Calculated properties

a-InGaZnO4, O atom (neighbours Ga at 1.85 Å (which has 5 O), In at 2.08 Å (4 O), In at 2.10 Å (6 O); 3.79 Å from the defect) at an O vacancy (charge 0; the missing O was bonded to 3 In and 1 Ga; nearest metals In at 1.9 Å, In at 2.0 Å, In at 2.5 Å, Ga at 2.5 Å and Ga at 2.9 Å) / LAK ΔSCF on r²SCAN geometries (remark: not checked against measurements; a learned potential made the glass) / core-level O 1s binding-energy shift (relative to its element's mean in the defect-free film): -0.22 eV
a-In–Ga–Zn–O with cation ratio In:Ga:Zn = 4:2:3, In atom (neighbours O at 2.07, 2.07, 2.10 and 2.16 Å; nearest metal In at 3.09 Å; 2.15 Å from the defect) at an O vacancy (charge +1; the missing O was bonded to 2 In and 1 Zn; nearest metals In at 2.0 Å, Zn at 2.1 Å, In at 2.2 Å, Ga at 3.5 Å and In at 3.5 Å) / HSE06 on r²SCAN geometries (remark: a learned potential made the glass; it may ionize in a larger cell; this form is never the stable one in HSE06) / net s spin on the atom (in its PAW sphere): 0.042 electrons / net p spin on the atom (in its PAW sphere): 0.020 electrons / net d spin on the atom (in its PAW sphere): 0.007 electrons